Calculations on FeSiTa4 (#124) with DFT (r2SCAN) yield a Ta 5d contribution to N(E_F) in states per eV per Ta atom of 0.77, a Fe 3d contribution to N(E_F) in states per eV per Fe atom of 0.61 and a Si 3p contribution to N(E_F) in states per eV per Si atom of 0.050.
Calculations on GaLaRu (#12) with DFT (r2SCAN) yield a La 5d contribution to N(E_F) in states per eV per La atom of 0.43, a La 4f contribution to N(E_F) in states per eV per La atom of 0.086, a Ru 4d contribution to N(E_F) in states per eV per Ru atom of 0.57, a Ga 4s contribution to N(E_F) in states per eV per Ga atom of 0.057 and a Ga 4p contribution to N(E_F) in states per eV per Ga atom of 0.49.